Calculated properties

the gas-phase reaction BH2(NEtMe) → BH + HNEtMe | ωB97M-V//PBE0-D3(BJ) (remark: not checked against measurements) | 298 K reaction enthalpy 507.6 kJ mol⁻¹ | reaction Gibbs free energy at 298 K and 1 bar 463 kJ mol⁻¹ | reaction Gibbs free energy at 500 K and 1 bar 432 kJ mol⁻¹ | reaction Gibbs free energy at 700 K and 1 bar 401 kJ mol⁻¹
amorphous InGaZnO4 of low density (5.53 g/cm³), O atom (bonded to 1 Ga and 3 Zn at 1.87 to 2.08 Å), defect-free, quenched sample 1 | r2SCAN with semicore states (remark: such values missed their lab check; a learned potential made the glass) | ¹⁷O NMR quadrupolar coupling parameter C_Q -1.26 MHz
fragmentation of surface-bound Al(CH₃)₂Cl into Al(CH₃)Cl and CH₃ adsorbates on Al-terminated θ-CuAl₂(001) after preadsorption of 6.8 × 10¹⁴ CH₃/cm², cell cross-section 1.46 nm^2 | harmonic transition-state theory on optB88-vdW//rev-vdW-DF2 (remark: the same calculation in rev-vdW-DF2 missed its lab check on clean surfaces' barriers; the surface itself rearranges; the layer rearranges into a higher form than its reference, and a lower one may exist; may be too fast, as any rise to the separated fragments isn't counted) | log10 of the forward rate coefficient in s⁻¹ at 200 °C -5.3 | log10 of the forward rate coefficient in s⁻¹ at 300 °C -2.6 | log10 of the forward rate coefficient in s⁻¹ at 400 °C -0.7 | log10 of the reactive sticking coefficient at 300 °C, neglecting site blocking by the layer -14.0
SiC (P63mc), P on Si's site at the C core of the basal 30° Shockley partial, 4H polytype, Burgers vector 1/3⟨1-100⟩, line along ⟨11-20⟩, glide plane (0001), core structure: glide set, with its core atoms paired along the line, one defect per 12.3 Å of line | DFT (r2SCAN) | nearest-neighbour distance of P in the bulk, charge state +1 1.82 Å | Lowdin charge of P, bulk defect in charge state +1 1.30 e